Simulation summary

Compound	System	Method	Remark	ΔE_rem (minimum over sites found, any ligands supplied by the surface) [eV]
hydroxylated β-Ga2O3(010) (5.8 terminal and 5.8 bridging OH/nm²) after adsorption of 4.4 HCl/nm²	removal of one surface atom as H2O(g), 1.37 nm² cell	HSE06//r2SCAN+rVV10	not checked against measurements; an upper bound	0.42
InP(110) + 5.4 Cl/nm² (adsorbed on the bare surface)	removal of one surface atom as InCl(g), 1.47 nm² cell	r2SCAN+rVV10	not checked against measurements; a rebuilt layer, which a real surface needn't reach; an upper bound	2.82